DFT results

* LiK3O2 (space group Pn-3m): LDA ΔHf -1.4 eV atom⁻¹
* AlGa6AsSb6 (space group Imm2), -1% uniaxial strain along [100]: PET-OMAD-S (machine-learned potential) minimum optical phonon frequency ω_min at the Γ point (imaginary modes negative) 35.85 1/cm
* Pd2W (space group Immm), +3% biaxial strain in the (001) plane: r²SCAN+D3(BJ) density of states within about 0.2 eV of the Fermi energy 0.553 states/eV per atom, mean Fermi speed 5.385 10⁵ m/s, elastic strain energy 40.34 meV atom⁻¹, average of the two in-plane principal stresses (tension taken as positive) 14.01 GPa
* MgMoN2 (space group P63/mmc), +3% biaxial strain in the (10-10) plane: r²SCAN+D3(BJ) (remark: without LO-TO splitting) top zone-centre optical mode 762 1/cm
* Sn2YLa (space group P4/mmm): PBEsol V/N 27 Å3/atom
* CsClF6 (space group R-3m): HSE06 calculated bandgap energy 4.6 eV
* TaLa2NaS3O3 (space group Pc): r²SCAN+D3(BJ)-ATM relative permittivity εr (electronic contribution, averaged over directions) 5.316, mean long-wavelength refractive index 2.306
* Zr7In (space group Fm-3m): MS-B86bl V/N 23 Å3/atom
* HRhS2 (space group Pmn21): BEEF-vdW minimum optical phonon frequency ω_min at the Γ point (imaginary modes negative) 83.84 1/cm
* GaZn2Au (space group P4/mmm): PET-MAD-S 1.6 (machine-learned potential) minimum optical phonon frequency ω_min at the Γ point (imaginary modes negative) 53.26 1/cm
* Al2NiAu2Zr3Mg (space group Amm2): BEEF-vdW density of states within about 0.2 eV of the Fermi energy 0.670 states/eV per atom
* GaIn2Zr (space group I4/mmm), at 0.5 GPa: HSE06 V/N 20 Å3/atom